{"formula": "hydroxylated α-cristobalite SiO2(101) (4.9 OH/nm², single silanols)", "case": "etch step (*O)2(*S)SiF + HCl(g) → (*O)2SiClF + *SH (HCl breaking the Si-S back bond; S in place of one of the site's O neighbours), 1.63 nm² cell", "xc": "r2SCAN+rVV10", "remark": "so low a frequency is only rough", "lower limit for the imaginary reaction-coordinate frequency of the activated complex [1/cm]": 189}